1. Sc8CuAg3Al4 (space group Pm-3m): LDA mass density 4.801 g/cm^3, average nearest-neighbor distance 2.855 Å, lattice parameter a 6.662 Å, average distance between Cu and its 8 nearest neighbours 2.826 Å, average distance between Ag and its 8 nearest neighbours 2.905 Å
2. ScTi3N4 (space group Pm-3m), neutral N(i) center, simulation box of 32 atoms: GGA-PBE maximum atomic displacement in the host lattice 0.653 Å